Calculated properties

Within rVV10, a neutral Nb vacancy in Ta2NbWS8 [P3m1] (48-atom supercell, referenced to the pure elements) is found to have a formation energy of 5.20 eV.
Within LDA, WPt6Zn [P4/mmm] is found to have an electronic DOS in a window of about ±0.4 eV centered on the Fermi energy of 0.591 states/eV per atom.
Within r2SCAN+rVV10, NaLiMgCoF6 [R3] is found to have a largest local spin magnetic moment μ_spin of 2.768 μ_B.
Within HSE06, the (0001) surface of MgGa2 [P63/mmc] (3.4 Å film) is found to have an electronic DOS in a window of about ±0.2 eV centered on the Fermi energy of 1.116 states/eV per atom.